Calculated properties

| formula | space group | case | functional | result | lab value |
|---|---|---|---|---|---|
| Cd2ZnS3 | Pmn2_1 | neutral S_i defect, 24 atoms per supercell | DD-r2SCANH | computed largest energy gap near the Fermi level 2.354 eV; computed gap between the highest occupied and lowest unoccupied levels 2.354 eV | - |
| K2CdO2 | Pbcn | Cs_K defect, substituted fraction x = 1/16 | TASK | computed largest energy gap near the Fermi level 3.201 eV; computed gap between the highest occupied and lowest unoccupied levels 3.201 eV | - |
| Cs2PdTe2 | Pbam | - | optPBE-vdW | computed largest energy gap near the Fermi level 0.984 eV; computed gap between the highest occupied and lowest unoccupied levels 0.984 eV | - |
| LaZnF5 | C2/c | - | rev-vdW-DF2 | computed largest energy gap near the Fermi level 5.092 eV; computed gap between the highest occupied and lowest unoccupied levels 5.092 eV | - |
| SrCaSn2Te4 | P2/m | - | DD-RSH-CAM | computed largest energy gap near the Fermi level 1.580 eV; computed gap between the highest occupied and lowest unoccupied levels 1.580 eV | - |
| Hf2ZrSnSe8 | P3m1 | - | DD-r2SCANH | computed largest energy gap near the Fermi level 1.171 eV; computed gap between the highest occupied and lowest unoccupied levels 1.171 eV | - |
| hexagonal Ga2S3 | P61 | Pb substituting for Ga (site 2 of 2), 1 in 12 | DFT-HSE06 | computed largest energy gap near the Fermi level 1.645 eV; computed gap between the highest occupied and lowest unoccupied levels 0.705 eV; total spin magnetic moment of the cell 1 μB; maximum local spin moment 0.247 μB | undoped Ga2S3 (Cc): band gap = 2.8 eV |
| TlCuS | P4/nmm | Cl_S defect, substituted fraction x = 1/8 | DFT-HSE06 | computed largest energy gap near the Fermi level 0.743 eV; computed gap between the highest occupied and lowest unoccupied levels 0.000 eV | - |
| Ba2SeTe | Pmmn | - | DFT-HSE06 | computed largest energy gap near the Fermi level 2.402 eV; computed gap between the highest occupied and lowest unoccupied levels 2.402 eV | - |
| Li2SnS3 | C2/c | neutral V_Sn defect (site 2 of 2), 24 atoms per supercell | DFT-r2SCAN | computed largest energy gap near the Fermi level 1.149 eV; computed gap between the highest occupied and lowest unoccupied levels 0.000 eV | undoped Li2SnS3 (monoclinic, C2/c): band gap = 2.38 eV |
| Sc2Te3 | P-1 | neutral Te vacancy (site 3 of 6), 40-atom cell | rVV10 | computed largest energy gap near the Fermi level 0.451 eV; computed gap between the highest occupied and lowest unoccupied levels 0.000 eV | - |
| scandium fluoride | Pm-3m | Cl_F defect, substituted fraction x = 1/24 | M06-SX | computed largest energy gap near the Fermi level 7.572 eV; computed gap between the highest occupied and lowest unoccupied levels 7.572 eV | - |
| K3NaAu2Bi2 | Pm | Ag_Au defect, with 25% silver | optB88-vdW | computed largest energy gap near the Fermi level 0.688 eV; computed gap between the highest occupied and lowest unoccupied levels 0.688 eV | - |
| calcium hafnate | Imma | - | DFT-PBEsol | computed largest energy gap near the Fermi level 4.086 eV; computed gap between the highest occupied and lowest unoccupied levels 4.086 eV | - |
| zinc aluminate spinel | Fd-3m | Pt_Al defect, substituted fraction x = 1/8 | DD-RSH-CAM | computed largest energy gap near the Fermi level 4.804 eV; computed gap between the highest occupied and lowest unoccupied levels 4.804 eV; total spin magnetic moment of the cell 1 μB; maximum local spin moment 0.612 μB | - |
| In5P4As | I-4 | - | mBJ | computed largest energy gap near the Fermi level 1.342 eV; computed gap between the highest occupied and lowest unoccupied levels 1.342 eV | - |